{"compound": "copper gallium selenide (CuGaSe2)", "space_group": "P63/mmc, no. 194", "system": "-3% (0001) biaxial strain", "method": "PBEsol", "remark": "doubtful", "DOS within ~0.2 eV of E_F [states/eV per atom]": 0.083}
{"compound": "PtCo2Al6 intermetallic", "space_group": "P4/mmm, no. 123", "system": "at 6 gigapascals", "method": "EAM (force field)", "remark": "doubtful: it relaxed to a cell whose proportions differ from the given one's by over 8%", "mean atomic volume [A^3/atom]": 16}